Simulation summary

Mg₂TeSe [No. 166] / PBE+D3(BJ) / theoretical bandgap: 0.50 eV
hafnium zirconate [No. 50] / DFT-PBE / theoretical bandgap: 4.26 eV
Ta2F [Fmmm] / DFT-PBEsol / density of states within about 0.4 eV of the Fermi energy: 0.659 states/eV per atom
GaAl₂P₂As(0 1 0) slab [No. 44], 11.7 Å film / DFT-PBEsol / CBM depth below vacuum: 4.36 eV
W₂S₃Se, neutral antisite selenium on the sulfur sublattice (SeS) (site 3 of 3) in a sheet, 36-atom cell / HSE06@PBE / theoretical maximum gap around the Fermi energy: 2.439 eV / theoretical gap between the highest occupied and lowest unoccupied levels: 2.439 eV
rutile germanium(IV) oxide(0 0 1) slab, 4.4 Å film / DFT-PBEsol (remark: doubtful: it includes the strain energy of another functional's geometry) / surface energy γ: 2.57 J/m2
Ta [Im-3m], (110) surface, 21.1 Å film / MS2 (remark: doubtful: it includes the strain energy of another functional's geometry) / surface energy γ: 2.62 J/m2; vs observed: Ta (bcc, Im-3m): mean surface energy = 2.9 J/m² (best value, extrapolated to 0 K)
CoB [Pnma], (100) surface, 10.2 Å film / DFT-PBE (remark: doubtful: it includes the strain energy of another functional's geometry) / surface energy γ: 3.04 J/m2
Sn₄CuAu₃(1 0 0) slab [No. 12], 5.4 Å film / DFT-PBEsol / surface energy γ: 1.00 J/m2
1H-AlCaSi(11-20) slab [No. 187], 12.6 Å film / DFT-PBE / work function Φ: 4.13 eV
Al₃Ga₂InN₆ [No. 8], carbon on the nitrogen site (CN) (next to 1 Al, 1 Ga and 2 In), 1 in 18 / revTPSS / M_tot per cell: 0.994 μ_B / highest spin magnetic moment among all atomic sites: 0.281 μ_B
AlScBr₅Cl [No. 1] / PW91 (remark: doubtful: it includes the strain energy of another functional's geometry) / formation energy: -1.49 eV/atom